Within PET-OMat-S (machine-learned potential), SrCaSe4 (space group C2) is found to have an energy of mixing ΔE_mix (reference states: SrSe2 and CaSe2, both in space group C2/c) of 2.739 meV/atom.